DFT results

formula & space group & method & result \\
\hline
CaLaPb6 & Fm-3m & r2SCAN & shear modulus 16 GPa; Young's modulus 44 GPa \\
Sr2MgFeSi4O12 & I4 & r2SCAN & volume 13.5 Å³ per atom \\
HgW2Te4 & R-3m & HSE06+D3 & calculated least direct gap 1.76 eV; calculated band gap with spin-orbit coupling 1.02 eV; density 10.65 g/cm³; energy above competing phases 58 meV/atom \\
Rh2Bi & Fm-3m & r2SCAN & magnetic moment 0.00 μB per atom \\